First-principles data

AlSiP<sub>3</sub> (Pnma); r2SCAN with HSE06 band edges (remark: only lower bounds); p-type pinning level above the valence band edge: -0.15 eV; n-type doping limit (E<sub>CBM</sub> − E<sub>F</sub>): -0.34 eV